Computed values

RPBE at r²SCAN's lattice run on wurtzite GaN, Sc-Mg pair (Sc(Ga)–Mg(Ga)), charge -1, Cs symmetry finished: mean separation of the defect's magnesium atom from 4 neighbouring nitrogen atoms = 2.025 angstrom